Crystal  Symmetry  Functional  Result
BaPdScS₃  No. 63  r2SCAN meta-GGA  plasma frequency 1.85 eV; Fermi velocity vF (rms) 2.19 ×10⁵ m/s; interconnect figure of merit ρλ 33.8 ×10⁻¹⁶ Ω m²; lowest plasma frequency ωp 0.92 eV; maximum plasma frequency 2.62 eV; resistivity–mean free path product along the best axis 17.8 ×10⁻¹⁶ Ω m²
VNiGa₂  No. 123  r2SCAN meta-GGA  plasma frequency 3.30 eV; Fermi velocity vF (rms) 4.07 ×10⁵ m/s; interconnect figure of merit ρλ 19.8 ×10⁻¹⁶ Ω m²; lowest plasma frequency ωp 3.21 eV; maximum plasma frequency 3.48 eV; resistivity–mean free path product along the best axis 18.5 ×10⁻¹⁶ Ω m²
Ta₅Ge₃  No. 140  r2SCAN meta-GGA  plasma frequency 4.01 eV; Fermi velocity vF (rms) 5.23 ×10⁵ m/s; interconnect figure of merit ρλ 16.7 ×10⁻¹⁶ Ω m²; lowest plasma frequency ωp 3.85 eV; maximum plasma frequency 4.08 eV; resistivity–mean free path product along the best axis 16.2 ×10⁻¹⁶ Ω m²
La₂Zn₄Al₃Sn  No. 115  r2SCAN meta-GGA  plasma frequency 3.73 eV; Fermi velocity vF (rms) 6.53 ×10⁵ m/s; interconnect figure of merit ρλ 25.6 ×10⁻¹⁶ Ω m²; lowest plasma frequency ωp 2.44 eV; maximum plasma frequency 4.23 eV; resistivity–mean free path product along the best axis 21.0 ×10⁻¹⁶ Ω m²
Sc₃CoBi  No. 11  r2SCAN meta-GGA  plasma frequency 1.50 eV; Fermi velocity vF (rms) 1.72 ×10⁵ m/s; interconnect figure of merit ρλ 39.8 ×10⁻¹⁶ Ω m²; lowest plasma frequency ωp 1.16 eV; maximum plasma frequency 1.81 eV; resistivity–mean free path product along the best axis 27.9 ×10⁻¹⁶ Ω m²
ScCrNi₄  No. 216  r2SCAN meta-GGA  plasma frequency 3.14 eV; Fermi velocity vF (rms) 2.51 ×10⁵ m/s; interconnect figure of merit ρλ 13.8 ×10⁻¹⁶ Ω m²; transport spin polarization -7 %
SrPtSn₂  No. 71  r2SCAN meta-GGA  plasma frequency 3.24 eV; Fermi velocity vF (rms) 5.31 ×10⁵ m/s; interconnect figure of merit ρλ 27.8 ×10⁻¹⁶ Ω m²; lowest plasma frequency ωp 2.01 eV; maximum plasma frequency 4.38 eV; resistivity–mean free path product along the best axis 15.9 ×10⁻¹⁶ Ω m²
Ti₂FeRh  No. 225  r2SCAN meta-GGA  plasma frequency 4.57 eV; Fermi velocity vF (rms) 4.45 ×10⁵ m/s; interconnect figure of merit ρλ 10.8 ×10⁻¹⁶ Ω m²; transport spin polarization 53 %
EuMoF₆  No. 148  r²SCAN+U  plasma frequency 0.37 eV; Fermi velocity vF (rms) 0.53 ×10⁵ m/s; interconnect figure of merit ρλ 210 ×10⁻¹⁶ Ω m²; lowest plasma frequency ωp 0.33 eV; maximum plasma frequency 0.45 eV; resistivity–mean free path product along the best axis 154 ×10⁻¹⁶ Ω m²
CaLa₂InC  No. 123  r2SCAN meta-GGA  plasma frequency 3.16 eV; Fermi velocity vF (rms) 3.24 ×10⁵ m/s; interconnect figure of merit ρλ 17.1 ×10⁻¹⁶ Ω m²; lowest plasma frequency ωp 3.01 eV; maximum plasma frequency 3.23 eV; resistivity–mean free path product along the best axis 17.0 ×10⁻¹⁶ Ω m²
Mg₈IrBi₂  No. 12  r2SCAN meta-GGA  plasma frequency 3.40 eV; Fermi velocity vF (rms) 5.49 ×10⁵ m/s; interconnect figure of merit ρλ 25.3 ×10⁻¹⁶ Ω m²; lowest plasma frequency ωp 3.00 eV; maximum plasma frequency 3.74 eV; resistivity–mean free path product along the best axis 22.6 ×10⁻¹⁶ Ω m²
Ag₃Al₄  No. 107  r2SCAN meta-GGA  plasma frequency 7.34 eV; Fermi velocity vF (rms) 10.4 ×10⁵ m/s; interconnect figure of merit ρλ 10.1 ×10⁻¹⁶ Ω m²; lowest plasma frequency ωp 5.85 eV; maximum plasma frequency 7.99 eV; resistivity–mean free path product along the best axis 8.73 ×10⁻¹⁶ Ω m²